{"formula": "Sr3Fe2O5(OH)2·2H2O", "sg": "C2", "xc": "r2SCAN+rVV10", "density [g/cm³]": 4.05, "energy above competing phases [meV/atom]": 39, "cohesive energy [eV/atom]": 4.67}
{"formula": "Ce1 Nb2 O6", "sg": "Cmmm", "xc": "r2SCAN+U", "remark": "the magnetic order is undecided", "net magnetic moment [μB per atom]": 0.00}
{"formula": "Be1 F2 Li2 O1", "sg": "R3m", "xc": "PBE0", "calculated least direct gap [eV]": 10.28, "density [g/cm³]": 2.83, "energy above competing phases [meV/atom]": 39}
{"formula": "Dy2Pt2In", "sg": "P4/mbm", "xc": "DFT-PBE", "remark": "4f moments left out", "net magnetic moment [μB per atom]": 0.00}
{"formula": "Cd1 F1 O3 P1", "sg": "R-3", "xc": "r2SCAN+rVV10", "net magnetic moment [μB per atom]": 0.00}
{"formula": "MgSnO2(OH)2", "sg": "P21/c", "xc": "r2SCAN+rVV10", "net magnetic moment [μB per atom]": 0.00}
{"formula": "Hg4OF2", "sg": "Cc", "xc": "r2SCAN+rVV10", "net magnetic moment [μB per atom]": 0.00}
{"formula": "P2 Re4 Sr1", "sg": "Cmmm", "xc": "DFT-r2SCAN", "volume [Å³ per atom]": 16.9}
{"formula": "I6 Rb2 Si1", "sg": "P4/mnc", "xc": "DFT-HSE06", "calculated band gap [eV]": 1.12}
{"formula": "Ge1 Lu2 O5", "sg": "Cmc21", "xc": "DFT-HSE06", "calculated least direct gap [eV]": 4.12, "density [g/cm³]": 7.96, "energy above competing phases [meV/atom]": 105}
{"formula": "beta-diboron trioxide", "xc": "r2SCAN+U", "density [g/cm³]": 3.10, "expt.": "density = 3.11 g/cm³ (B2O3-II)"}
{"formula": "Br1 Cs2 I5", "sg": "Pm", "xc": "DFT-HSE06", "formation energy [eV per atom]": -0.94}
{"formula": "K9Y4Sb7", "sg": "R3m", "xc": "DFT-r2SCAN", "density [g/cm³]": 2.99, "energy above competing phases [meV/atom]": 216, "cohesive energy [eV/atom]": 2.78}
{"formula": "manganese iodate", "sg": "P21", "xc": "a study of an altermagnet's splitting in HSE06 (with r2SCAN's k-mesh correction)", "remark": "from a coarse k-mesh", "mean altermagnetic splitting in HSE06 [eV]": 0.036}
{"formula": "Ga1 Lu1 Pd1", "sg": "P-62m", "xc": "DFT-PBE", "net magnetic moment [μB per atom]": 0.00}
{"formula": "C1 Lu1", "sg": "Fm-3m", "xc": "DFT-r2SCAN", "formation energy [eV per atom]": -0.25}